HLE17 run on Ba2PrRuO6 (P4/mmm), +3% uniaxial strain along [100] (remark: doubtful) finished: net magnetic moment = 0.13 μB per atom
r2SCAN run on Cs2MnF6 (cesium hexafluoromanganate(IV)) (P-3m1), -1% biaxial strain in the (0001) plane finished: net magnetic moment = 0.33 μB per atom
MVS run on HfMnIr (Imma) finished: net magnetic moment = 0.00 μB per atom
LDA run on Zr2TiCu3 (P4/mmm) finished: net magnetic moment = 0.00 μB per atom
PBEsol run on Mn2Ni2PdCu (I4/mmm), I4/mmm order with 56% unlike pairs finished: net magnetic moment = 1.44 μB per atom
r2SCAN run on Na2CoF2Cl2 (C2/m), spins up-up-down-down finished: net magnetic moment = 0.00 μB per atom
PBEsol+SOC run on Ce2Se2BrCl (P-4m2), +2% uniaxial strain along [001] finished: net magnetic moment = 0.30 μB per atom
PBEsol+SOC run on MnAu2Al (Pmmm) finished: net magnetic moment = 0.00 μB per atom [observed: MnAu2Al (L21, Fm-3m): saturation moment per atom 1.05 μB (spontaneous magnetisation at 4.2 or 5 K)]
PBEsol run on NiCu (P3m1), at 2 GPa finished: net magnetic moment = 0.20 μB per atom
PBEsol run on NbWFe2Co8 (P-4m2), +2.25% biaxial strain in the (100) plane, other dimensions held finished: net magnetic moment = 1.05 μB per atom
HSE06 run on CrSb2O6 (P42/mnm) finished: net magnetic moment = 0.32 μB per atom
LDA run on YMnFeGe2 (I-4m2), +1.5% biaxial strain in the (001) plane finished: net magnetic moment = 0.53 μB per atom
PBEsol run on Mn3FePt2 (P4/mmm), on the lattice of Mn3FeNi2 finished: net magnetic moment = 1.29 μB per atom
HSE06 run on PtFe4Ni3 (C2), +4.5% uniaxial strain along [100], other dimensions held finished: net magnetic moment = 1.88 μB per atom
PBEsol run on BaLaRu2O6 (P4/mmm) finished: net magnetic moment = 0.19 μB per atom
r2SCAN run on Ru5Ga3 (Cmmm) finished: net magnetic moment = 0.28 μB per atom